{"compound": "RbCsTeBr₆", "space_group": "F4̄3m", "method": "DFT (PBEsol)", "electron effective mass m* [m_0]": 0.47}
{"compound": "Co₄MgCaO₈", "space_group": "Amm2", "method": "PW91", "remark": "doubtful", "electron effective mass m* [m_0]": 4.37}
{"compound": "wurtzite-derived WZn₃N₄", "method": "DFT (r2SCAN)", "remark": "doubtful", "electron effective mass m* [m_0]": 0.83}
{"compound": "ZrGeO4", "space_group": "Pmn21", "method": "DFT (PBEsol)", "electron effective mass m* [m_0]": 0.76}
{"compound": "WSTe", "space_group": "P-3m1", "system": "sheet, 1 layer", "method": "PBE+D3(BJ)", "electron effective mass m* [m_0]": 0.62}
{"compound": "SnTiHf₂Pb₄O₁₂", "space_group": "I4mm", "method": "DFT (r2SCAN)", "electron effective mass m* [m_0]": 0.32}
{"compound": "Ga₅P₂As₃", "space_group": "Imm2", "method": "GLLB-SC", "electron effective mass m* [m_0]": 0.08}
{"compound": "Mg₄AsCl₅", "space_group": "P6̄2m", "method": "DFT (PBEsol)", "electron effective mass m* [m_0]": 0.30}